Calculated properties

[r²SCAN] GeSiC (Cm), (010) facet, 9.9 Å thick (remark: doubtful: the cells may differ in a second way, such as a distortion that only some of them made, so their differences needn't come from the stated change): DOS near E_F (about ±0.2 eV) = 0.149 states/eV per atom
[AM05] In7GaP4As4 (Pmm2), selenium substitutional on arsenic (next to 4 In), site fraction 1/8 (remark: doubtful: it includes the strain energy of another functional's geometry): substitutional energy = -0.29 eV
[HSE06] ordered AlP0.2Sb0.8 (R3m), (11-20) facet, 6.4 Å thick: calculated E_g^dir = 0.671 eV
[r²SCAN+D3(BJ)] SnPt3S4Se4 (Cm), 2D sheet, thickness of 2 layers (remark: doubtful): ionization energy = 6.04 eV
[GGA-PBEsol] Sr2Zn4Ga3Ge (C222): DOS near E_F (about ±0.4 eV) = 0.351 states/eV per atom
[r²SCAN] MgPd6Zn5 (Cmmm), neutral Zn vacancy (site 2 of 3), 36-atom cell, from the pure elements: formation energy = 1.68 eV
[r²SCAN] NaLiZnSe2 (C2/m), (110) facet, 11.4 Å thick: surface energy = 0.51 J/m²
[r²SCAN] fluorite-type PtSn2 (Fm-3m), Lu substituting for Pt, 1 in 8: DOS near E_F (about ±0.4 eV) = 0.356 states/eV per atom
[r²SCAN] MgAg2SiTe4 (I-42m), (100) facet, 15.7 Å thick: calculated E_g^dir = 0.686 eV
[r²SCAN+D3(BJ)] Rh5Ge2Si (Pbam), (100) surface, 5.4 Å film: DOS near E_F (about ±0.2 eV) = 0.844 states/eV per atom
[GGA-PBEsol] Sc2BiO2 (I4/mmm): DOS near E_F (about ±0.4 eV) = 0.127 states/eV per atom
[r²SCAN-L] Hf2Zr2SnSe10 (P-3m1), neutral selenium vacancy (site 3 of 5), supercell size: 45 atoms: calculated largest spacing between adjacent energy levels near the Fermi level = 0.473 eV, calculated energy gap between occupied and unoccupied states = 0.000 eV
[EAM (force field)] Pt3AgAuCu2 (P1): enthalpy of mixing ΔH_mix from the C2/m end members Pt3Ag2Cu2 and Pt3Au2Cu2 = -5.470 meV/atom
[HSE06] ZnCdAc4O8 (Cmmm): calculated bandgap energy = 2.17 eV
[GGA-PBEsol] Ti2ZnGe3 (Amm2), (010) facet, 3.7 Å thick: DOS near E_F (about ±0.2 eV) = 0.930 states/eV per atom
[HSE06] Cs2CaCl2I2 (I4/mmm), (100) facet, 13.5 Å thick: calculated bandgap energy = 4.64 eV
[r²SCAN] ZnGa8Al2 (P4/mmm): cell parameter a = 4.051 Å, c = 11.69 Å
[N12] LuY2Fe6Co3 (R-3m) (remark: doubtful: it includes the strain energy of another functional's geometry): formation energy = -0.07 eV per atom
[r²SCAN] Ta5Al3C (P-31m), indium substitutional on aluminum, site fraction 1/18: cell parameter a = 7.787 Å, c = 5.320 Å, avg. dopant–NN distance (11 neighbors) = 2.886 Å, volume change per atom = 0.678 %
[vdW-DF3-opt1] BeHgS2 (Pmn2_1), (100) facet, 7.4 Å thick (remark: doubtful: it includes the strain energy of another functional's geometry): surface energy = 0.42 J/m²
[r²SCAN] Ba2SiTe4 (P2_1/m): formation energy = -1.29 eV per atom
[r²SCAN] SrLaAg2Ge2 (P-3m1), (11-20) facet, 4.5 Å thick: surface energy = 1.00 J/m²
[r²SCAN] Sc2CoSnO6 (R3), nitrogen substitutional on oxygen (site 1 of 2), site fraction 1/24 (remark: doubtful: two programs disagree under PBEsol): substitutional energy = 4.41 eV
[r²SCAN+D3(BJ)] Ta2NbWS8 (P-6m2): DOS near E_F (about ±0.4 eV) = 0.483 states/eV per atom